Computed values

compound, space group, case, theory, energy of substitution [eV]
tetragonal Ti3Pd5, P4/mmm, "Pb dopant on a Ti site (next to 10 Pd and 4 Ti), 1 in every 12 substituted", MACE-MPA-0 (machine-learned potential), 1.59